Calculated properties

Calculations on the reaction Ru(chd)(CO)3(g) + 1/3 O3(g) → Ru(s) + C6H6(g) + 3 CO(g) + H2O(g) (chd: 1,3-cyclohexadiene) with r²SCAN+rVV10//rev-vdW-DF2 (remark: this method missed its lab check, putting depositions too far uphill) yield a reaction energy without zero-point or thermal corrections of -0.19 eV, a free energy of reaction, ΔG_r, at 200 °C and a partial pressure of 1 bar for each gas of -2.92 eV, a free energy of reaction, ΔG_r, at 300 °C and a partial pressure of 1 bar for each gas of -3.44 eV and a free energy of reaction, ΔG_r, at 400 °C and a partial pressure of 1 bar for each gas of -3.96 eV. With rev-vdW-DF2, we obtain for the reaction Sc(Me-amd)Cp2(g) + SiH3Cl(g) → ScSi(s) + 5/2 CpH(g) + 3/2 HCN(g) + 9/4 H2(g) + 1/4 N2(g) + HCl(g) (Me-amd: N,N'-dimethylacetamidinate) (remark: this method missed its lab check, putting depositions too far uphill) a reaction energy without zero-point or thermal corrections of 6.61 eV, a free energy of reaction, ΔG_r, at 200 °C and a partial pressure of 1 bar for each gas of 2.44 eV, a free energy of reaction, ΔG_r, at 300 °C and a partial pressure of 1 bar for each gas of 1.69 eV and a free energy of reaction, ΔG_r, at 400 °C and a partial pressure of 1 bar for each gas of 0.95 eV. Calculations on the reaction 2 MoOCl4(g) + 8/7 (CH3)2NNH2(g) → Mo2N(s) + 6/7 CO2(g) + 8/7 HCN(g) + 2/7 CO(g) + 1/14 N2(g) + 8 HCl(g) with optB88-vdW//rev-vdW-DF2 (remark: this method missed its lab check, putting depositions too far uphill) yield a reaction energy without zero-point or thermal corrections of 4.10 eV, a free energy of reaction, ΔG_r, at 200 °C and a partial pressure of 1 bar for each gas of -1.56 eV, a free energy of reaction, ΔG_r, at 300 °C and a partial pressure of 1 bar for each gas of -2.55 eV and a free energy of reaction, ΔG_r, at 400 °C and a partial pressure of 1 bar for each gas of -3.54 eV. With RPBE//rev-vdW-DF2, we obtain for the reaction NiCp(NO)(g) + 1/2 Si2H6(g) → NiSi(s) + 4/5 CpH(g) + CO(g) + 1/10 H2(g) + NH3(g) (remark: this method missed its lab check, putting depositions too far uphill) a reaction energy without zero-point or thermal corrections of -2.67 eV, a free energy of reaction, ΔG_r, at 200 °C and a partial pressure of 1 bar for each gas of -3.48 eV, a free energy of reaction, ΔG_r, at 300 °C and a partial pressure of 1 bar for each gas of -3.67 eV and a free energy of reaction, ΔG_r, at 400 °C and a partial pressure of 1 bar for each gas of -3.87 eV. Calculations on the reaction Ni(CH2CHCH2)Cp(g) + 77/10 O2(g) → Ni(s) + 37/5 CO2(g) + 3/5 CO(g) + 5 H2(g) with RPBE//rev-vdW-DF2 (remark: this method missed its lab check, putting depositions too far uphill) yield a reaction energy without zero-point or thermal corrections of -30.42 eV, a free energy of reaction, ΔG_r, at 200 °C and a partial pressure of 1 bar for each gas of -33.26 eV, a free energy of reaction, ΔG_r, at 300 °C and a partial pressure of 1 bar for each gas of -33.72 eV and a free energy of reaction, ΔG_r, at 400 °C and a partial pressure of 1 bar for each gas of -34.20 eV. Calculations on the reaction Zr(CH3O)(MeCp)2(CH3)(g) + 25/6 AlH3(N(CH3)3)(g) → ZrAl3(s) + 7/6 Al(MeCp)(g) + cyclo[C(CH2)CHCHCHCH](g) + 25/6 N(CH3)3(g) + CO(g) + 55/6 H2(g) with RPBE//rev-vdW-DF2 (remark: this method missed its lab check, putting depositions too far uphill) yield a reaction energy without zero-point or thermal corrections of 4.04 eV, a free energy of reaction, ΔG_r, at 200 °C and a partial pressure of 1 bar for each gas of -3.77 eV, a free energy of reaction, ΔG_r, at 300 °C and a partial pressure of 1 bar for each gas of -5.19 eV and a free energy of reaction, ΔG_r, at 400 °C and a partial pressure of 1 bar for each gas of -6.62 eV. Calculations on the reaction 1/2 [Al(N(CH3)2)3]2(g) + 1/2 [Cu(Me-amd)]2(g) → Cu(s) + Al(N(CH3)2)2(Me-amd)(g) + CH3NCH2(g) + 1/2 H2(g) (Me-amd: N,N'-dimethylacetamidinate) with rev-vdW-DF2 (remark: this method missed its lab check, putting depositions too far uphill) yield a reaction energy without zero-point or thermal corrections of 0.55 eV, a free energy of reaction, ΔG_r, at 200 °C and a partial pressure of 1 bar for each gas of -1.00 eV, a free energy of reaction, ΔG_r, at 300 °C and a partial pressure of 1 bar for each gas of -1.28 eV and a free energy of reaction, ΔG_r, at 400 °C and a partial pressure of 1 bar for each gas of -1.56 eV. With rev-vdW-DF2, we obtain for the reaction 2 MoOCl4(g) + Si2H6(g) → MoSi2(s) + MoO2Cl2(g) + 3 Cl2(g) + 3 H2(g) (remark: this method missed its lab check, putting depositions too far uphill) a reaction energy without zero-point or thermal corrections of 4.33 eV, a free energy of reaction, ΔG_r, at 200 °C and a partial pressure of 1 bar for each gas of 2.01 eV, a free energy of reaction, ΔG_r, at 300 °C and a partial pressure of 1 bar for each gas of 1.57 eV and a free energy of reaction, ΔG_r, at 400 °C and a partial pressure of 1 bar for each gas of 1.13 eV. With r²SCAN+rVV10//rev-vdW-DF2, we obtain for the overall reaction 5 Mo(CO)6(g) + 3 SiH3N(CH3)2(g) → Mo5Si3(s) + 3 CH3NCH2(g) + 30 CO(g) + 6 H2(g) (remark: this method missed its lab check, putting depositions too far uphill) a reaction energy without zero-point or thermal corrections of 27.37 eV, a free energy of reaction, ΔG_r, at 200 °C and a partial pressure of 1 bar for each gas of 4.51 eV, a free energy of reaction, ΔG_r, at 300 °C and a partial pressure of 1 bar for each gas of 0.23 eV and a free energy of reaction, ΔG_r, at 400 °C and a partial pressure of 1 bar for each gas of -4.00 eV. With optB88-vdW//rev-vdW-DF2, we obtain for the reaction Hf(CH3)2Cp2(g) + 2 SiH2I2(g) → HfSi(s) + 2 CpH(g) + SiI4(g) + 1/2 C2H4(g) + H2(g) + CH4(g) (remark: this method missed its lab check, putting depositions too far uphill) a reaction energy without zero-point or thermal corrections of 0.69 eV, a free energy of reaction, ΔG_r, at 200 °C and a partial pressure of 1 bar for each gas of -0.70 eV, a free energy of reaction, ΔG_r, at 300 °C and a partial pressure of 1 bar for each gas of -0.99 eV and a free energy of reaction, ΔG_r, at 400 °C and a partial pressure of 1 bar for each gas of -1.28 eV. Calculations on ZrSi2(s) formation via ZrBr4(g) + 4 SiH4(g) → ZrSi2(s) + 2 SiBr2(g) + 8 H2(g) with optB88-vdW//rev-vdW-DF2 (remark: this method missed its lab check, putting depositions too far uphill) yield a reaction energy without zero-point or thermal corrections of 3.16 eV, a free energy of reaction, ΔG_r, at 200 °C and a partial pressure of 1 bar for each gas of 0.12 eV, a free energy of reaction, ΔG_r, at 300 °C and a partial pressure of 1 bar for each gas of -0.44 eV and a free energy of reaction, ΔG_r, at 400 °C and a partial pressure of 1 bar for each gas of -1.03 eV. With optB88-vdW//rev-vdW-DF2, we obtain for the reaction MoO2Br2(g) + 1/2 H2(g) + NH3(g) → MoN(s) + Br2(g) + 2 H2O(g) (remark: this method missed its lab check, putting depositions too far uphill) a reaction energy without zero-point or thermal corrections of 1.42 eV, a free energy of reaction, ΔG_r, at 200 °C and a partial pressure of 1 bar for each gas of 1.27 eV, a free energy of reaction, ΔG_r, at 300 °C and a partial pressure of 1 bar for each gas of 1.23 eV and a free energy of reaction, ΔG_r, at 400 °C and a partial pressure of 1 bar for each gas of 1.19 eV.